Task: estimate the PBEsol result for the tantalum nickel silicide TaNi₆Si₄ (#187).
Answer: density of states within about 0.4 eV of the Fermi level 0.469 states/eV per atom, shear modulus (Hill average) 85.16 GPa, Young's modulus (Hill average) 226.2 GPa, elastic constant C11 310.1 GPa, elastic constant C12 171.7 GPa and elastic constant C13 168.4 GPa

Task: estimate the LDA result for InHfIr2 (I4/mmm).
Answer: density of states within about 0.4 eV of the Fermi level 0.246 states/eV per atom

Task: estimate the r2SCAN result for Ti2CO (P-3m1).
Answer: density of states within about 0.4 eV of the Fermi level 0.493 states/eV per atom

Q: What does WC give for the Y-Hf-Ti-Ir compound YHfTiIr₂ (#22)?
A: The density of states within about 0.4 eV of the Fermi level is 0.852 states/eV per atom.

Q: What does LDA give for La3SbBiAs (C2/c)?
A: The density of states within about 0.4 eV of the Fermi level is 0.207 states/eV per atom.

Q: What does rVV10 give for WNb₃Se₄Te₄ (#156)?
A: The density of states within about 0.4 eV of the Fermi level is 0.685 states/eV per atom, the shear modulus (Hill average) is 16.18 GPa, the Young's modulus (Hill average) is 42.88 GPa, the elastic constant C11 is 89.39 GPa, the elastic constant C12 is 51.58 GPa and the elastic constant C13 is 15.47 GPa.

Task: estimate the TM result for zirconium monogermanide (#62).
Answer: density of states within about 0.4 eV of the Fermi level 0.320 states/eV per atom

Task: estimate the HSE06 result for the palladium platinum germanide Pd₄Pt₂Ge₃ (#38).
Answer: density of states within about 0.4 eV of the Fermi level 0.171 states/eV per atom

Q: What does HISS+SOC give for β-yttrium trialuminide?
A: The density of states within about 0.4 eV of the Fermi level is 0.279 states/eV per atom.

Task: estimate the r2SCAN result for the platinum copper boride Pt₂CuB (#74).
Answer: density of states within about 0.4 eV of the Fermi level 0.334 states/eV per atom

Q: What does PBEsol give for BaSrLa2Au8 (Immm)?
A: The density of states within about 0.4 eV of the Fermi level is 0.566 states/eV per atom.

Q: What does PBEsol give for HfZrTa2N2 (Imma)?
A: The density of states within about 0.4 eV of the Fermi level is 0.444 states/eV per atom, the shear modulus (Hill average) is 107.5 GPa, the Young's modulus (Hill average) is 279.8 GPa, the highest zone-centre vibration of the computed cell is 590.7 cm⁻¹, the energy of mixing from ZrTaN and HfTaN in the P4/nmm structure is 0.690 meV/atom and the Poisson's ratio (Hill average) is 0.301.

Q: What does r2SCAN give for CsCl-type cobalt monosilicide (#221)?
A: The density of states within about 0.4 eV of the Fermi level is 0.494 states/eV per atom, the spin polarisation near the Fermi level is -63.29 % and the largest spin moment on one atom is 0.967 μB.

Task: estimate the LAK result for orthorhombic iridium monosilicide.
Answer: density of states within about 0.4 eV of the Fermi level 0.360 states/eV per atom

Task: estimate the PBEsol result for TaPTe (C2/m) (remark: doubtful: it relaxed to a cell whose proportions differ from the given one's by over 8%).
Answer: density of states within about 0.4 eV of the Fermi level 0.457 states/eV per atom and highest zone-centre vibration of the computed cell 333.6 cm⁻¹

Task: estimate the HISS result for NiS (Fm-3m).
Answer: density of states within about 0.4 eV of the Fermi level 0.466 states/eV per atom and highest zone-centre vibration of the computed cell 311.5 cm⁻¹